{"compound": "Au1 Ni4", "space_group": "C2/m, #12", "method": "PBEsol+DMFT", "maximum dynamically screened moment of a d shell in the paramagnetic state [μB]": 0.378, "largest instantaneous d-shell magnetic moment [μB]": 1.039, "quasiparticle mass renormalisation": 2.551}